First-principles data

1. monoclinic BrO5Tl3 (#4): r²SCAN formation energy -0.20 eV per atom
2. orthorhombic Ni2Pt (#38): r²SCAN formation energy 0.00 eV per atom
3. tetragonal CrFe3N4 (#115): r²SCAN largest atomic moment 3.16 μB, magnetisation 0.26 T, size of the spin polarisation at Fermi level 68 %, lead of parallel spins over the best other order -234 meV per magnetic atom
4. orthorhombic AsIn2Sb (#19), (102) slab: r²SCAN+rVV10 surface energy 0.49 J/m²
5. monoclinic NiO7S2 (#14), (110) slab, on: cation: r²SCAN+U adsorption energy of H2O on a metal or metalloid ion -1.19 eV, adsorption energy of NH3 on a metal or metalloid ion -1.60 eV, adsorption energy of H2O on a metal or metalloid ion less that of NH3 0.41 eV
6. chalcopyrite silver gallium telluride: r²SCAN+rVV10 shear modulus 17 GPa, Young's modulus 47 GPa
7. SnPO4 (P21/c): r²SCAN density 4.40 g/cm³, energy above competing phases -9 meV/atom, cohesive energy 5.14 eV/atom
8. tetragonal RbSc2Te2Th (#123): r²SCAN density 6.22 g/cm³, cohesive energy 4.16 eV/atom, states at Fermi level 0.635 per eV per atom
9. orthorhombic Ac2CuO4 (#57): r²SCAN largest atomic moment 0.50 μB, magnetisation 0.00 T, lead of parallel spins over the best other order -84 meV per magnetic atom
10. tetragonal Cr4NNb (#129): r²SCAN surface energy of the lowest termination of the easiest face 1.16 J/m², work function of the lowest termination of the easiest face 2.65 eV
11. triclinic Au6Mg2Pd17Ti3 (#2): r²SCAN shear modulus 55 GPa, Young's modulus 149 GPa
12. hexagonal GeMoSc (#189), (10-11) slab: r²SCAN surface energy 1.84 J/m²